| formula | system | theory | remark | result |
|---|---|---|---|---|
| pyridine adsorbed on bare RuO2(110) | coverage 0.85 per nm², intact | rev-vdW-DF2 | the same calculation in r2SCAN+rVV10 missed its lab check | adsorption energy E_ads (negative = exothermic) -1.97 eV |
| SiH(CH3)3 on CH3-precovered Ir(111) (7.8 CH3/nm²) | 1.03 nm² cell | optB88-vdW//rev-vdW-DF2 | the same calculation in rev-vdW-DF2 missed its lab check on clean surfaces | E_ads (negative if bound) -0.43 eV |
| CO2 on clean Cu2O(111) | coverage 0.81 per nm², intact | HSE06-D3//r2SCAN+rVV10 | distant slab atoms move, so it may depend on the cell's size; the surface is metastable, as it has a lower form | adsorption energy E_ads (negative = exothermic) -0.36 eV |
| AlMe3 adsorbed on 4H-SiC(0001), with one OH on each top Si atom | coverage 1.02 per nm², intact | RPBE-D3//r2SCAN+rVV10 | not checked against measurements; an idealized termination; counts from the monomer, though the vapour can be largely dimers | adsorption energy E_ads (negative = exothermic) -0.57 eV |
| atomic Cl adsorbed on hydroxylated monoclinic ZrO2(001), with 7.5 bridging OH per nm² | coverage 0.93 per nm² | RPBE-D3//r2SCAN+rVV10 | not checked against measurements | adsorption energy E_ads (negative = exothermic) -1.06 eV; ΔE_ads relative to ½ Cl2(g) 0.23 eV |
| W(NtBu)2(NMe2)2 adsorbed on α-quartz SiO2(0001) with 9.7 geminal silanols per nm² | coverage 0.70 per nm², intact | ωB97M-V//r2SCAN+rVV10 | the same calculation in r2SCAN+rVV10 missed its lab check; at best metastable, as a reacted form is lower in r2SCAN+rVV10 | adsorption energy E_ads (negative = exothermic) -0.87 eV |
| SO2 adsorbed on fluorinated monoclinic HfO2(-111), with 18.3 F per nm² | coverage 0.76 per nm², intact | RPBE-D3//r2SCAN+rVV10 | not checked against measurements; the surface is metastable, as it has a lower form; a bond of the surface opens | adsorption energy E_ads (negative = exothermic) -0.25 eV |
| CH4/α-Al2O3(0001) adsorption system, bare surface | coverage 0.73 per nm², intact | RPA@PBEsol//r2SCAN+rVV10 | - | adsorption energy E_ads (negative = exothermic) -0.22 eV |
| CH3NCH2 adsorbed on Si-terminated TaSi2(10-12) | - | RPBE//rev-vdW-DF2 | the same calculation in rev-vdW-DF2 missed its lab check | E_ads (negative if bound) -0.95 eV; formation energy referenced to gas-phase CH4, NH3 and H2 2.37 eV |
| adsorbed I2 on Ni/Si-terminated NiSi(111) | - | RPBE//rev-vdW-DF2 | the same calculation in rev-vdW-DF2 missed its lab check; some starts fell apart, so it may be short-lived | E_ads (negative if bound) -0.50 eV; formation energy relative to HI(g) and H2(g) -0.43 eV |
| atomic Cl adsorbed on Al-terminated θ-CuAl2(001) precovered with 6.8 CH3 per nm² | 1.46 nm² cell | RPBE//rev-vdW-DF2 | the same calculation in rev-vdW-DF2 missed its lab check on clean surfaces; the surface itself rearranges | E_ads (negative if bound) -2.81 eV; ΔE_ads relative to the clean surface (positive = weaker adsorption) 0.77 eV |
| NEt3 adsorbed on Ru(0001), with a full layer of H in fcc hollows | coverage 0.99 per nm², intact | rev-vdW-DF2 | not checked against measurements; at best metastable, as a reacted form is lower in r2SCAN+rVV10 | adsorption energy E_ads (negative = exothermic) -0.57 eV |